First-principles data

When 1L AlSe (GaSe type) on polar 1L Ga₂Se₃ (α-In₂Se₃ type) (1×1/1×1, polar layer adapted to the lattice by strain, P toward GaSe-type AlSe, stacked on the fourfold-metal face) is calculated with r²SCAN+rVV10 (remark: not checked against measurements), the conduction band offset (GaSe-type AlSe's edge minus the polar layer's) is -0.346 eV and the conduction band edge of GaSe-type AlSe relative to the vacuum below the polar layer is -5.179 eV.